Computed values

## a-HfO2 (6.7 OH/nm²), tetrakis(dimethylamido)hafnium adsorbed on a full inhibitor layer of butyl(dimethylamino)dimethylsilane (bound by SiMe2(nBu)(NMe2) + H* → SiC6H15* + C2H7N; 2.5 per nm²), less one molecule per cell,, 1.19 nm² cell
HSE06-D3(BJ)//r2SCAN+rVV10 results
remark: not checked against measurements; includes a rearrangement of the surface; one patch of a glass that a learned potential made
molecular adsorption energy, E(surface + molecule) − E(surface) − E(molecule): -0.65 eV